crystal & symmetry & case & method & electron affinity [eV] \\
\hline
orthorhombic magnesium tetraborate & No. 63 & (210) surface, terminated by O (out of B3O6), with BO, B2O3 (out of B3O6), Mg, BO3 (out of B3O6), BO, B3O5 (out of B3O6) and Mg beneath, from the bulk band edges & DFT-HSE06 & 0.54 \\
monoclinic Ba2Cu2O3 (barium copper oxide) & No. 12 & (111) surface, O-terminated, with Cu beneath, from the bulk band edges & DFT-HSE06 & 1.14 \\